DFT results

At the r2SCAN+rVV10 level, Sc3InS6 [I41/amd] shows a calculated band gap of 1.2 eV.
At the DD-RSH-CAM with spin-orbit coupling level, rhombohedral In<sub>2</sub>TeSe [R3m] shows a calculated band gap of 0.9 eV.
At the HSE level, ZnIn2SnO6 [R3] shows a calculated band gap of 3.0 eV.
At the HSE level, orthorhombic ErGeH [Cmcm] (remark: 4f levels left out) shows a calculated band gap of 0.0 eV.
At the r2SCANh level, rhombohedral CuFeO<sub>3</sub> [R-3] shows a calculated band gap of 1.5 eV.
At the HSE level, stannite CZGeSe [I-42m] shows a calculated band gap of 0.9 eV. Experimentally, Cu2ZnGeSe4 (tetragonal) has a band gap of 1.63 eV.
At the HSE level, monoclinic Ca<sub>3</sub>V<sub>2</sub>O<sub>8</sub> (tricalcium divanadate) [C2/m] shows a calculated band gap of 5.2 eV. Experiment gives Ca3V2O8 (R3c) an optical gap of 3.5 eV (fundamental absorption boundary, optical absorption).
At the r²SCAN level, hexagonal TlSb (thallium antimonide) [P6<sub>3</sub>mc] shows a calculated band gap of 0.0 eV.